DFT results

With r²SCAN+rVV10, we obtain for Ba5Ga2Se8 (space group Cmce) an E_f of -1.88 eV per atom.
With r2SCAN meta-GGA, we obtain for Ca3Ag2Al9 (space group Immm) a shortest Al–Al distance of 2.65 Å, a minimum Ag–Al interatomic distance of 2.68 Å and a minimum Ca–Al interatomic distance of 3.16 Å.
With r²SCAN+rVV10, we obtain for triclinic AmCl5 (space group P-1) a shortest Cl–Cl distance of 2.04 Å and a minimum Am–Cl interatomic distance of 2.73 Å.
With r2SCAN meta-GGA, we obtain for tetragonal Hf4NbGa3 (space group I4/mcm) a magnetic moment of 0.18 μB per atom.
Calculations on orthorhombic Hg(ClO3)(OH) (space group Pbcm) with r²SCAN+rVV10 yield a single-crystal elastic constant C44 of 4.9 GPa, a single-crystal elastic constant C55 of 6.9 GPa and a single-crystal elastic constant C66 of 13.5 GPa.
Calculations on EuRhTeO6 (space group P-31c) with r2SCAN meta-GGA yield a bandgap calculated with spin–orbit coupling (SOC) of 0.00 eV.
With r2SCAN meta-GGA, we obtain for monoclinic La4RhPd2 (space group Cm) a per-atom electron population of the occupied La(5d) states of 2.1, a lanthanum 5d band centre (filled states only, Fermi level at zero) of -1.94 eV, a per-atom electron population of the occupied La(4f) states of 0.2, a lanthanum 4f band centre (filled states only, Fermi level at zero) of -2.12 eV, a per-atom electron population of the occupied Rh(4d) states of 8.3 and a rhodium 4d band centre (filled states only, Fermi level at zero) of -2.50 eV.
With r²SCAN+rVV10, we obtain for rhombohedral K4Ce3ScS8 (space group R-3m) a per-atom electron population of the occupied S(3p) states of 4.9 and a VBM-referenced center of mass of the occupied S 3p partial DOS of -3.21 eV.
Calculations on KWCl6 (space group C2/c) with r²SCAN+U+rVV10 yield an E above hull of 0.0 meV atom⁻¹ and a D_calc of 3.31 g/cm³.
Calculations on monoclinic Sr2LaZn2As4 (space group C2/m) with r²SCAN+rVV10 yield a DOS(E_F) of 0.26 per eV per atom.
With r2SCAN meta-GGA, we obtain for monoclinic RbTh2(PO4)3 (space group C2/c) an average Rb Bader charge of 0.90 e, an average Th Bader charge of 2.95 e, an average P Bader charge of 3.87 e and an average O Bader charge of -1.54 e.
With r2SCAN meta-GGA, we obtain for tetragonal Sr2InGa2 (space group P4/mbm) a R(450 nm) of 51 %, a R(550 nm) of 56 %, a R(633 nm) of 56 % and a R(650 nm) of 57 %.